Simulation summary

1. S diffusion along the Σ5 (310)[001] symmetric tilt grain boundary in fcc Ir: DFT-r2SCAN (remark: this method missed its lab check) activation energy Q for diffusion parallel to [001], incl. any defect formation 1.33 eV, activation energy Q for diffusion parallel to [1-30], incl. any defect formation 1.30 eV, activation energy difference relative to bulk diffusion, along the easiest direction -1.42 eV, activation energy of the triple product sδD_gb minus that of bulk diffusion (easiest direction) -3.47 eV